First-principles data

formula & space group & functional & magnetic moment per atom [μB per atom] \\
\hline
Ni2V2O7 & P21/c & r²SCAN+U & 0.00 \\